Computed values

Task: estimate the r2SCAN+rVV10 result for ZrO2 in the antipolar Pbca structure with a cation-site Sn doping level of 6.25% (epitaxial constraint: polar phase (111), biaxial strain +2%, orientation of lowest energy for this phase, 1 SQS, Zr30Sn2O64).
Answer: effective coordination number of Sn 6.8, mean bond length of Sn 2.148 Å, effective coordination number of Zr 6.8, mean bond length of Zr 2.165 Å, effective coordination number of O 3.4 and mean bond length of O 2.162 Å